{"compound": "(101)-oriented alpha-cristobalite SiO2 with 4.9 Q3 Si-OH surface sites per nm²", "system": "band of the O-H stretch of weakly hydrogen-bonded OH bonded to Si (one mode per cell) at the reacting site after the step O-H* + Ru(EtCp)(dmpd) → O-Ru(dmpd)* + EtCpH (dmpd = 2,4-dimethylpentadienyl), 1.6 nm² cell", "method": "rev-vdW-DF2", "remark": "the product may have lower forms", "mean bond distance of the stretching bonds [angstrom]": 0.994}
{"compound": "hydroxylated monoclinic HfO2(001) (bridging OH density 7.6 nm⁻²)", "system": "band of the antisymmetric Hf-O stretch of O bonded to three Hf (the 2nd highest in wavenumber of 3 such; one mode per cell) at the reacting site before the step O-H* + (O)2HfCl2* → (O)3HfCl* + HCl (earlier: HfCl4 binds at O-H and loses Cl as HCl, then the grafted group loses Cl as HCl to another O-H; one surface proton had also moved), 1.1 nm² cell", "method": "r2SCAN+rVV10", "mean bond distance of the stretching bonds [angstrom]": 2.036, "Cartesian force constant of the bonded pair projected onto the bond axis [eV/Å²]": 11.3, "weight of the assigned motion in the band [%]": 58}
{"compound": "Si(111), with one OH on each top Si atom", "system": "band of the Si-O stretch of O bonded to Hf and Si (mixed with the bend of OH bonded to Si; one mode per cell) at the reacting site after the step O-H* + HfCl4 → O-HfCl3* + HCl, 1.2 nm² cell", "method": "DFT (PBEsol)", "remark": "an idealized termination; the product may have lower forms", "mean bond distance of the stretching bonds [angstrom]": 1.658}
{"compound": "β-Si3N4(0001) functionalized with NH2 at 6.0/nm² and NH at 6.0/nm²", "system": "band of the antisymmetric C-H stretch of CH3 bonded to C (4 modes per cell) at the reacting site after the step Ru(dmbd)(CO)3 → Ru(dmbd)(CO)2* + CO (dmbd = 2,3-dimethylbutadiene), 1.5 nm² cell", "method": "DFT (PBEsol)", "remark": "the product may have lower forms", "mean bond distance of the stretching bonds [angstrom]": 1.103}